{"formula": "COH* → CO* + H* on the Al-terminated Al3Ta(110) surface", "xc": "r2SCAN+rVV10//rev-vdW-DF2", "remark": "not checked against measurements", "ΔrE for separately adsorbed species [eV]": -0.52}
{"formula": "B/P co-doped amorphous silica (3 B and 2 P per 14 Si, Si28B6P4O75 supercell)", "case": "reaction Si-O + HF → Si-F + H-O of one molecule with one Si-O bond, at one 1.62 Å bond picked as typical, with the attacked Si bonded to 4 O, and the leaving O to 2 Si at an angle of 143° to the bond", "xc": "r2SCAN on r2SCAN+rVV10 geometries", "remark": "the same calculation in r2SCAN+rVV10 missed its lab check on reaction energies; the glass is a bond-switching model", "reaction energy relative to the gas-phase molecule and the pristine glass (negative = exothermic) [eV]": 0.09}
{"formula": "reaction HiPr-amd* → iPr-amd* + H* on Co/Si-terminated CoSi(100)", "case": "HiPr-amd: N,N'-diisopropylacetamidine, iPr-amd: N,N'-diisopropylacetamidinate", "xc": "optB88-vdW//rev-vdW-DF2", "remark": "not checked against measurements", "ΔrE for separately adsorbed species [eV]": -0.37}
{"formula": "the reaction CH3N(CH2)CHCN(CH2)CH3* → CH3N(CH2)CCHN(CH2)CH2* + H* on Ni-terminated δ-Ni2Si(100) (axes b < a < c)", "xc": "r2SCAN+rVV10//rev-vdW-DF2", "remark": "not checked against measurements", "ΔrE for separately adsorbed species [eV]": 0.23}
{"formula": "CCHCHCO* → CHCHC* + CO* on Ru(0001)", "xc": "r2SCAN+rVV10//rev-vdW-DF2", "remark": "not checked against measurements", "ΔrE for separately adsorbed species [eV]": -0.37}
{"formula": "*(CH3)2NNH2 → *CH3N(CH3)NH + *H on the Hf/N-terminated HfN(100) facet", "xc": "optB88-vdW//rev-vdW-DF2", "remark": "not checked against measurements; the program warned about an electronic state", "ΔrE for separately adsorbed species [eV]": -1.01}
{"formula": "dissociation of adsorbed CHCHCHCHCCHO into adsorbed CCHCHCHCCHO and H on Ir(211)", "xc": "RPBE//rev-vdW-DF2", "remark": "not checked against measurements", "ΔrE for separately adsorbed species [eV]": 0.25}
{"formula": "clean (0001) facet of Co", "case": "reaction Hf(NMe2)4 → C8H23HfN4* + H* (by C-H scission; Hf(NMe2)4 = tetrakis(dimethylamido)hafnium) at a full inhibitor layer of acetic acid (bound by AcOH → C2H3O2* + ½ H2; 6.8 per nm²), less one molecule per cell,, 1.47 nm² cell", "xc": "optB88-vdW//r2SCAN+rVV10", "remark": "not checked against measurements; a product has no bond to the surface, and might desorb", "ΔE, separated reactants → adsorbed products [eV]": -0.09}